Simulation summary

Formula; Symmetry; Case; Theory; Remark; Result
Nb4AlC3; P63/mmc; DFT-r2SCAN optimised crystal structure; hybrid DFT (HSE06); -; ⟨v_F⟩ 5.02 ×10⁵ m/s
BH3 on the 2×1 reconstructed Si(100) surface terminated by one Cl per dimer atom; -; coverage 0.85 per nm², reacted: its B on 2 Si, inserted into a surface bond, and in the surface 1 Si-Si bond opened; rev-vdW-DF2//r2SCAN+rVV10; "not checked against measurements; counts from the monomer, though the vapour can be largely dimers; other products may be lower"; adsorption energy of the reacted state relative to the gas-phase molecule (negative if exothermic) -0.42 eV
bare Mo(110); -; ordered monolayer of the sulfonic acid C4H10O3S (R-SO3H → RSO3* + ½ H2, R = butyl), 4.77 molecules per nm², 1 per cell; r2SCAN+rVV10 on rev-vdW-DF2 geometries; "this kind of calculation missed its lab check; such changes were mostly too negative"; overlayer-induced change in work function ΔW -3.18 eV
β-Ga2O3; -; complex of O-site N and O-site C (N_O–C_O), defect charge -1, O site with CN = 3, host d(O–Ga) = 1.84–1.94 Å; DFT (r2SCAN); such values missed their lab check; "initial-state O 1s core-level binding energy shift relative to the pristine crystal, averaged over 2 atoms at 2.7 Å from the defect center (lower value of 2 inequivalent site types at that distance) -0.80 eV; O 1s BE(defective) − BE(pristine), initial state only, 2-atom mean for the higher-valued of 2 kinds of site at 2.7 Å from the defect centre -0.68 eV; O 1s binding energy shift from the defect-free crystal in the initial-state approximation, for one atom 3.4 Å from the defect centre (lower value of 2 site types at this distance) -0.56 eV; O 1s BE(defective) − BE(pristine), initial state only, 2-atom mean for the higher-valued of 2 kinds of site at 3.4 Å from the defect centre -0.41 eV; ΔE_B(O 1s) relative to the perfect crystal (initial state, mean of 2 atoms 3.7 Å from the defect centre) -0.29 eV"
gas-phase dissociative attachment (e + GaH(NH2)2 → NH2 + GaH(NH2)⁻); -; -; ωB97M-V//ωB97X-D3(BJ); not checked against measurements; E_th (thermochemical, 0 K) 2.66 eV
ZnCl2 adsorbed on Rh(111); -; -; rev-vdW-DF2; "this method missed its lab check on binding energies; some starts fell apart, so it may be short-lived"; "harmonic Gibbs free energy of adsorption at 10 Pa and 200 °C -0.71 eV; harmonic Gibbs free energy of adsorption at 10 Pa and 300 °C -0.48 eV; harmonic Gibbs free energy of adsorption at 10 Pa and 400 °C -0.25 eV"
sapphire (Al2O3); -; Fe interstitial (Fe_i), q = +2, defect density 1×10²⁰ cm⁻³, without phonon-carrier scattering, orientational average; PBEsol (partly with r2SCAN force constants) + T-matrix and Boltzmann transport; "the same calculation in r2SCAN missed its lab check on dopants that give free carriers; the defect's scattering is probably a little low"; "decrease in the lattice contribution to the thermal conductivity at room temperature 21 %; Δ(1/κ) at room temperature 7.3 m K/kW"
3 ML film of MoS2 with layer sequence (AbA)(BcB)(CaC); -; stacking order: bottom → top, anions: uppercase; DFT (LDA); not checked against measurements; "fixed lattice constant (a = a_monolayer) 3.120 Å; potential step ΔV (upper minus lower vacuum) -168.0 mV; out-of-plane 2D polarisation (positive upwards) -1.488 pC/m"
AlN(10-10), with one NH2 on each top Al and one H on each top N; -; band of the antisymmetric N-H stretch of weakly hydrogen-bonded NH2 bonded to Al (6 modes per cell) at the reacting site before the step N-H* + HfCl4 → N-HfCl3* + HCl, 0.9 nm² cell; r2SCAN+rVV10; -; "min. harmonic freq. in the band 3554 1/cm; highest harmonic frequency in the band 3558 1/cm"
AlHBr on Al-terminated γ-TiAl(110); -; -; rev-vdW-DF2; some starts fell apart, so it may be short-lived; "nearest-neighbor distance from adsorbate Al to surface Al 2.58 Å; shortest Al-Ti distance (adsorbate Al, surface Ti) 2.60 Å; shortest H-Al distance (adsorbate H, surface Al) 1.75 Å; Al-Br bond length of the adsorbed species 2.31 Å; Al-H bond length of the adsorbed species 1.79 Å"
bare Cu(111); -; full inhibitor layer of butyl(dimethylamino)dimethylsilane (bound by SiMe2(nBu)(NMe2) → SiC8H20N* + ½ H2), 1.48 nm² cell, 1.3 molecules per nm²; RPBE//r2SCAN+rVV10; r2SCAN+rVV10 missed its lab check on layers' densities and losses; "average reaction energy per molecule 2.02 eV; adsorption reaction energy of the weakest-bound molecule in the layer (negative = exothermic) 2.15 eV"
polar orthorhombic (Pca21) HfO2 with In on 3.12% of the cation sites and Nb on 3.12% of the cation sites; -; at zero stress, single quasirandom Hf30InNbO64 supercell without domain walls, tensor axes: 1 long axis, 3 along P (P = 0 in fluorite); r2SCAN+rVV10; not checked against measurements; "piezoelectric constant e33 -1.40 C/m2; piezoelectric constant e31 -1.73 C/m2; piezoelectric constant e32 -1.48 C/m2; piezoelectric constant e15 -0.25 C/m2; piezoelectric constant e24 0.65 C/m2"
surface reaction CHCHC(ads) → CHCC(ads) + H(ads) on ScSi(010) with mixed Sc/Si termination (c < a < b); -; -; harmonic transition-state theory on rev-vdW-DF2; "this method missed its lab check on barriers; the program warned about an electronic state"; log10(k_rev/s⁻¹) at 300 °C, per site at unit coverages 2.3
defect complex of Al_In and H near the interface of amorphous HfO2 on amorphous In3GaZn2O8; -; a-In3GaZn2O8 side of interface 1, d = 1.5 Å; HISS; "one site in one model; shallow levels aren't counted; the passivant doesn't stay bonded at the defect; includes a wider rearrangement of the stack; its depth differs with its charge"; "energetically favored charge state with the Fermi level at the top of the valence band of amorphous In3GaZn2O8 3 e; stable charge q with the Fermi energy at the amorphous In3GaZn2O8 conduction-band edge 1 e"
MgNiGe; Pnma; single-crystalline, (001) top surface, in-plane current with I ⟂ [010], specularity parameter p = 0 at all surfaces; r2SCAN + a Boltzmann size-effect model; "not checked against measurements; its bulk resistivity comes from a calculation that missed its lab check"; "ρ(295 K) of a square wire, w = h = 5 nm 80.1 μΩ cm; ρ(295 K) of a square wire, w = h = 10 nm 55.4 μΩ cm; ρ(295 K) of a square wire, w = h = 20 nm 42.8 μΩ cm"
gaseous BF2Br⁺; -; doublet, cation of: bromodifluoroborane; ωB97X-D3(BJ); -; "center-to-ligand B-F separation 1.278 Å; distance between the boron and bromine atoms 2.061 Å; angle between the B–Br and B–F bonds 113 deg; F–B–F interatomic angle 134 deg"